{"compound": "CsLiO", "space_group": "#63", "method": "GGA-PBE", "volume [Å³ per atom]": 27.6}
{"compound": "Pb2SSe", "system": "2D slab, biaxial strain ε_∥ = +2%", "method": "vdW-DF-cx", "electron effective mass [electron masses]": 0.16}